Simulation summary

TiPdSi [P-62m] by DFT (LDA) (remark: doubtful: it includes the strain energy of another functional's geometry) → E_f -0.88 eV per atom
(100) Br5InNa4 surface [I4/m, tetragonal], 4.8 Å film by sX-LDA → calculated VBM–CBM gap 2.45 eV